Calculated properties

1. Ag6CuF36Mn5 in P-1: r2SCAN+U ΔEf -1.97 eV atom⁻¹
2. AlGe2Ir2PdTe3(100) surface in P21/c: the study of adsorption in HSE06+D4 (starting from r2SCAN+rVV10's structures) CO adsorption energy (HSE06+D4) -2.18 eV
3. BaSe6Si4Sr7 in P21/m: r²SCAN calculated density 4.05 g/cm³, decomposition energy (negative if stable) 38 meV/atom, cohesive energy Ec 4.38 eV atom⁻¹
4. Na2NiO4Sn in P2/c, start: r²SCAN: DFT (r2SCAN) r²SCAN bandgap before the G₀W₀ correction 2.25 eV
5. KPa3O8 in R-3m: r2SCAN+rVV10 elastic shear modulus 51 GPa, elastic modulus 134 GPa
6. FeSbSe(11-1) surface in P21/c, ISPIN = 1: r2SCAN+rVV10 surface energy γ 1.39 J m⁻²
7. Si2O(BO3)2 in Cm: HSE06 calculated electronic band gap 7.51 eV
8. Au15In3Mg3Zn7 in R3: r²SCAN calculated density 13.26 g/cm³, decomposition energy (negative if stable) 65 meV/atom, cohesive energy Ec 2.90 eV atom⁻¹, D(EF) 0.23 per eV per atom
9. Cs6F23Te4Tl2Y in C2/m: r2SCAN+rVV10 incompressibility 22 GPa
10. IrRh5Se8 in P2/m: r²SCAN ΔEf -0.46 eV atom⁻¹
11. Co3MnSiV(21-31) surface in R3m: r²SCAN surface energy γ 2.40 J m⁻²
12. Rh2Y(11-22) surface in P63/mmc: r²SCAN surface energy γ 1.93 J m⁻²
13. Ba8F23Li6NZn2 in I4/mmm: HSE06 calculated electronic band gap Eg with SOC included 4.32 eV
14. Mg2ZnS3 in Cc: DD-r2SCANH with spin-orbit coupling calculated electronic band gap 5.03 eV
15. Os10Sc5Ta3Zr2 in R3m: r²SCAN average volume per atom 16.4 Å³/atom
16. ZnTa2O6 in P42/mnm: r²SCAN calculated electronic band gap 3.45 eV; vs experimental value: ZnTa2O6 (Pbcn): band gap 4.36 eV